Calculations on SiClN(C(CH3)(NCH3))(CH3) adsorbed on Si-terminated CoSi2(111) with rev-vdW-DF2 yield a closest N(ads)–Si(surf) contact of 1.91 Å, a closest Si(ads)–Co(surf) contact of 2.18 Å, a minimum Si-Si bond length between adsorbate and surface of 2.31 Å, a maximum C–N bond distance in the adsorbate of 1.47 Å, an intramolecular C–C bond length of the adsorbed species of 1.50 Å and a N–Si bond distance in the adsorbate of 1.82 Å.
With r²SCAN, we obtain for an O atom (bonded to 2 In, 1 Ga and 1 Zn; 2.53 Å from the defect) at interstitial H (charge -1; as H on metal; nearest metals Ga at 1.8 Å, In at 2.1 Å, Zn at 2.6 Å, Zn at 2.7 Å and In at 3.0 Å) in non-crystalline In–Ga–Zn oxide with [In]:[Ga]:[Zn] = 2:1:1 (remark: not checked against measurements; a learned potential made the glass; usually not the lowest form at this charge; without the cell's charged background, about 0.2 eV higher per unit of positive charge; with the core hole its sign may differ) an O 1s binding energy shift in the initial-state approximation, relative to the O mean in the pristine film of 0.24 eV and a change in the atom's initial-state O 1s binding energy on introducing the defect of -0.15 eV.
With B2GP-PLYP-D3(BJ)//ωB97X-D3(BJ), we obtain for the gas-phase dissociation WMe → W + CH3 (remark: not checked against measurements; a ground state's spin is unsure) a bond dissociation energy (BDE) at 0 K of 2.75 eV.
Calculations on an F atom (in F3Si; bonded to Si; one of 2 alike) of reacted SiF4 (split into F3Si (on O and Zr) and F (on Zr)) on bare monoclinic-phase ZrO2 (-111) substrate (coverage 0.75 per nm²) with r²SCAN ΔSCF on r²SCAN+rVV10 geometries (remark: not checked against measurements; other products may be lower) yield a F 1s core-level shift (CLS) from the line of F bound to Si in gas-phase SiF4 of -2.01 eV, a F 1s XPS shift due to initial-state effects, relative to Si-bound F in SiF4 vapor of -0.63 eV and a screening contribution to the F 1s binding energy shift with respect to F bound to Si in gaseous SiF4 of -1.38 eV.
Calculations on the reaction Ru(dmbd)(CO)3 → Ru(dmbd)(CO)2* + CO* (Ru(dmbd)(CO)3 = tricarbonyl(2,3-dimethylbutadiene)ruthenium) at a full inhibitor layer of trimethoxy(propyl)silane (bound by Si(nPr)(OMe)3 → SiC6H15O3* + ½ H2; 1.9 per nm²) on clean Ru(0001) (1.57 nm² cell) with rev-vdW-DF2//r²SCAN+rVV10 (remark: not checked against measurements; from a constrained structure, not a true saddle; the inhibitors move aside, over an unknown barrier; the top may be a constrained point on the way into the layer) yield a transition-state energy referenced to the reactants at infinite separation of 2.70 eV.
Calculations on interstitial H in amorphous Ga-Zn oxide (Ga:Zn = 5:1) with HISS (remark: a learned potential made the glass; not checked against measurements; some of its traps are shallow in r2SCAN, and may ionise in a larger cell) yield a standard deviation across sites of the energy of a hydroxyl next to two trapped electrons relative to the hydride in charge state -1 of 0.39 eV.
Calculations on gaseous SF2Cl (name: chlorodifluorosulfur) with r²SCAN-D4//ωB97X-D3(BJ) (remark: not checked against measurements) yield an ionisation energy (vertical) of 10.18 eV, a vertical EA of 1.99 eV and a negative-ion vertical detachment energy of 3.56 eV.
With rev-vdW-DF2, we obtain for the reaction cyclo[CH2CH2CH2CHCH]* → cyclo[CH2CH2CHCHCH]* + H* on Si-terminated TaSi2(10-12) (remark: not checked against measurements) a reaction energy with each species adsorbed separately of -0.03 eV.
Calculations on the F_O defect in a-Ga-Zn-O (Ga/Zn = 1/1) (at an O site originally bonded to Ga at 1.83 Å, Zn at 1.97 Å, Zn at 2.07 Å, Zn at 2.31 Å) with DD-PBE0 (remark: a learned potential made the glass; not checked against measurements; one site in one model) yield a transition level ε(+/-) measured down from the CBM of 0.13 eV.
With r²SCAN+rVV10, we obtain for Co(B) in h-boron nitride a d_min(Co–N), q = +1 of 1.76 Å, a displacement of Co from the lattice site in charge state +1 of 1.00 Å, a d_min(Co–N), q = -1 of 1.86 Å, a displacement of Co from the lattice site in charge state -1 of 1.25 Å, a d_min(Co–N), q = -2 of 1.89 Å and a displacement of Co from the lattice site in charge state -2 of 1.32 Å.
Calculations on Si–N bond rupture upon H3PO4 attack on the silicon nitride model compound Si(OH)3-NH2 in aqueous media (2 further explicit waters, etchant at 1 mol/L, associative path) with r²SCAN-D4/SMD//B3LYP-D4 (remark: this method missed its lab check; the change with temperature is unreliable; ωB97M-V's Si-N barriers are far below those from measured etch rates) yield a log₁₀(k_TST/s⁻¹) per bond (80 °C, [etchant] = 1 M) of 8.9 and a log₁₀(k_TST/s⁻¹) per bond (160 °C, [etchant] = 1 M) of 9.8.
Calculations on a free-standing 0.66 nm thick (111) film of Rh (Fm-3m) (3 atomic layers, with 8 Cl atoms/nm² adsorbed in an ordered layer on the top face) with r²SCAN yield a Fermi-level DOS normalized per conductor atom of 1.45 states/(eV atom).
Calculations on the reaction in which HF2⁻ cleaves the B–O bond of the borosilicate glass model fragment B(OH)2-OSi(OH)3 in an aqueous medium (3 further explicit waters, etchant at 1 mol/L, an alternative to the lowest path found, associative path) with ωB97M-V/C-PCM//B3LYP-D4 (remark: this method missed its lab check) yield a ΔG‡ at 25 °C (maximum rise in G from the reactants or any prior minimum) of 43.4 kJ/mol.
Calculations on the reaction AlCpCl* → AlCl* + (Cp)* on Al-terminated Al3Ta(110) with optB88-vdW//rev-vdW-DF2 (remark: this method puts whole depositions too far uphill) yield a reaction energy with each species adsorbed separately of 0.47 eV.
Calculations on an O atom (bonded to 2 Si at 1.64 Å with an angle of 176°; 1.0 Å from the defect's centre; 1.0 Å into the Si from the interface) at a Si vacancy (charge -2; 0.6 Å into the Si from the interface) in a stack of Si(001) with an overlayer of Si4O5N2 with r²SCAN ΔSCF on HSE06 geometries (remark: atoms' shifts narrowly missed their lab check; one small model of the interface; atoms move off their sites) yield a change in the same atom's O 1s binding energy on introducing the defect of -1.31 eV.
Calculations on tetragonal (P42/nmc) HfO2:Pb with Pb at a cation-site fraction of 6.25% and compensating V_O at an O-site fraction of 3.12% (stress-free, one quasi-random Hf30Pb2O62 cell) with LDA (remark: not checked against measurements; the tetragonal cell is distorted, and is tetragonal only on average) yield an ε∞ (mean) of 5.25.